{"formula": "Zn6S2Se3Te", "sg": "P3m1", "case": "As substituting for Se (site 1 of 3), 1 out of 9", "xc": "DFT (PBEsol)", "remark": "doubtful", "net spin magnetic moment per cell [Bohr magnetons]": 0.227, "highest spin magnetic moment among all atomic sites [Bohr magnetons]": 0.044}
{"formula": "Li2TaNbO6 (lithium tantalum niobium oxide)", "sg": "R3", "case": "neutral Ta vacancy, supercell size: 40 atoms", "xc": "DFT (PBEsol)", "net spin magnetic moment per cell [Bohr magnetons]": 5, "highest spin magnetic moment among all atomic sites [Bohr magnetons]": 0.792}